{"formula": "gas-phase reaction Ru(C2H4)(CO)4 → Ru(C2H4)(CO)3 + CO", "xc": "a collision-limit estimate on ωB97M-V//PBE0-D3(BJ)", "remark": "not checked against measurements", "log10 of the upper limit to the high-pressure-limit rate constant (s⁻¹) at 200 °C": 3.1, "log10 of the upper limit to the high-pressure-limit rate constant (s⁻¹) at 300 °C": 5.8, "log10 of the upper limit to the high-pressure-limit rate constant (s⁻¹) at 400 °C": 7.6}
{"formula": "the gas-phase reaction Si(allyl)(OMe)3 → Si(OMe)3 + allyl", "xc": "a collision-limit estimate on CCSD(T)//PBE0-D3(BJ)", "remark": "not checked against measurements; the program warned about an electronic state", "log10 of the upper limit to the high-pressure-limit rate constant (s⁻¹) at 200 °C": -18.3, "log10 of the upper limit to the high-pressure-limit rate constant (s⁻¹) at 300 °C": -11.7, "log10 of the upper limit to the high-pressure-limit rate constant (s⁻¹) at 400 °C": -7.1}
{"formula": "gas-phase reaction SbCl2(NCO) → SbCl2 + NCO", "xc": "a collision-limit estimate on ωB97M(2)//PBE0-D3(BJ)", "remark": "not checked against measurements", "log10 of the upper limit to the high-pressure-limit rate constant (s⁻¹) at 200 °C": -18.6, "log10 of the upper limit to the high-pressure-limit rate constant (s⁻¹) at 300 °C": -12.1, "log10 of the upper limit to the high-pressure-limit rate constant (s⁻¹) at 400 °C": -7.6}
{"formula": "the gas-phase reaction GaEt3(PH3) → GaEt3 + PH3", "xc": "a collision-limit estimate on PBE0-D3(BJ)", "remark": "not checked against measurements", "log10 of the upper limit to the high-pressure-limit rate constant (s⁻¹) at 200 °C": 12.8}